Simulation summary

Calculations on the (110) L10 NiFe surface (7.0 Å thick film) with DFT (PBE) yield a near-Fermi-level density of states (DOS, window half-width ≈ 0.2 eV) of 1.012 states/eV per atom, an electron spin polarization in an energy window around EF of -70.45 % and a largest atomic spin magnetic moment of 3.114 Bohr magnetons.